First-principles data

Task: estimate the BEEF-vdW on rev-vdW-DF2 geometries result for an ordered monolayer of the phosphonic acid C2H7O3P (R-PO(OH)2 → RPO3H* + H*, R = ethyl, H* on a surface anion) on pristine AlN(101̄0) (remark: not checked against measurements; a small difference, which magnifies errors; at one density or more, protons moved, so the layer isn't quite the equation's product; at one density or more, the molecules pull a cation off the surface, and may etch it).
Answer: reaction energy per added molecule (on going from 3.24 to 4.32 per nm², negative if favourable) -2.5 eV

Q: What does optB88-vdW on rev-vdW-DF2 geometries give for an ordered monolayer of the carboxylic acid C7H5F9O2 (R-COOH → RCOO* + H*, R = 1H,1H,2H,2H-perfluorohexyl, H* on a surface anion) on bare monoclinic ZrO2(-111) (remark: not checked against measurements; a small difference, which magnifies errors)?
A: The reaction energy per added molecule (on going from 2.25 to 3.38 per nm², negative if favourable) is -2.4 eV.

Q: What does r²SCAN+rVV10 on rev-vdW-DF2 geometries give for an ordered monolayer of the phosphonic acid C10H6F17O3P (R-PO(OH)2 → RPO3H* + ½ H2, R = 1H,1H,2H,2H-perfluorodecyl) on bare Ti(0001) (remark: not checked against measurements; r2SCAN+rVV10's magnetism here may be an artefact; a small difference, which magnifies errors; at one density or more, a packing with broken molecules is lower, so the layer may not last; at one density or more, without spin, though the layer may be magnetic; at one density or more, a packing that reacted further is lower, so the layer may not last)?
A: The reaction energy per added molecule (on going from 2.69 to 3.37 per nm², negative if favourable) is -4.6 eV.

Task: estimate the r²SCAN+rVV10 on rev-vdW-DF2 geometries result for an ordered monolayer of the thiol C11H25NS (R-SH → RS* + ½ H2, R = 11-aminoundecyl) on clean cobalt (0001) surface (remark: not checked against measurements; a small difference, which magnifies errors).
Answer: reaction energy per added molecule (on going from 3.81 to 4.76 per nm², negative if favourable) -2.6 eV and reaction energy per added molecule (on going from 4.76 to 5.44 per nm², negative if favourable) -2.9 eV